Rh2Ru4NbTa [Pmm2], neutral vacancy on the Ru sublattice (V(Ru)) (site 4 of 4), 32-atom cell, from the pure elements by hybrid DFT (HSE06) (remark: doubtful: it includes the strain energy of another functional's geometry) => formation energy E_f 2.5 eV
TlScK2I6 [R3], Ba on the K site (Ba(K)) (site 1 of 2), 1 in 8 by r2SCAN+D3(BJ)-ATM => total magnetization of the cell 1 μB, maximum local spin moment 0.258 μB
zircon scandium orthovanadate, Ca on the vanadium site (Ca(V)), 1 in 8 by DFT (PBEsol) => total magnetization of the cell 3 μB, maximum local spin moment 0.666 μB
AgZn4 [C2/m], (001) surface, 11.0 Å film by DFT (r2SCAN) => surface energy 0.9 J/m^2
RuLaMg [P31m], neutral interstitial H (H(i)), 27-atom cell by rev-vdW-DF2 => electronic DOS in a window of about ±0.4 eV centered on the Fermi energy 0.568 states/eV per atom
NbTaSc2Ge2, (001)-oriented slab, about 15 Å thick, with Ti for the outermost Sc by HISS => net magnetic moment μ 0.4 Bohr magnetons per atom
Ga3ZnLa [I4mm], Ge on the Ga site (Ge(Ga)) (5-fold site), 1 in 15 by WC => electronic DOS in a window of about ±0.4 eV centered on the Fermi energy 0.298 states/eV per atom
La4MnOSe6 [P63mc], Hf substituting for La (site 1 of 2), 1 in 8 by DFT (PBEsol) => energy of substitution 2.7 eV
In3GaPSb3 [Cm], (010) surface, 11.1 Å film by hybrid DFT (HSE06) => EA 3.8 eV
Cu3PS4 [Pmn21], Fe substituting for P, 1 in 4 by DFT (r2SCAN) => total magnetization of the cell 3 μB, maximum local spin moment 3.259 μB
RbFeMo2O8 [P-3], (10-10) surface, 14.8 Å film by PBEsol+DMFT (remark: not the ground state) => calculated band gap 0.9 eV
PdGaO2 [R-3m], (11-20) surface, 5.9 Å film by hybrid DFT (HSE06) => ionisation energy 5.3 eV